DFT results

Q: What does r2SCAN ΔSCF on r2SCAN+rVV10 geometries give for a Cl atom (bonded to Si; accepting an H bond from O; one of 2 alike) of intact adsorbed Si2Cl6 on amorphous HfO2 with 6.7 OH groups/nm² (surface coverage 0.84 nm⁻²) (remark: not checked against measurements; one small patch, and a learned potential made the glass; at best metastable, as a reacted form is lower)?
A: The Cl 2p3/2 binding energy shift relative to Cl bonded to Si in gas-phase Si2Cl6 is -3.79 eV, the Cl 2p3/2 CLS in the initial-state approximation, relative to Cl bonded to Si in isolated Si2Cl6 molecules is -2.47 eV and the final-state contribution to the Cl 2p3/2 core-level shift relative to Cl bonded to Si in gas-phase Si2Cl6 is -1.32 eV.

Task: estimate the HSE06 ΔSCF on r2SCAN+rVV10 geometries result for a Cl atom (bonded to C of the surface) of reacted SiCl4 (split into Cl3Si (on O) and CH3Cl (with CH3 from the slab, with no bond to the surface)) on α-cristobalite SiO2(101) with 4.9 OCH3 per nm² (coverage 0.61 per nm²) (remark: not checked against measurements; other products may be lower).
Answer: Cl 2p3/2 binding energy shift relative to Cl bonded to Si in gas-phase SiCl4 -2.18 eV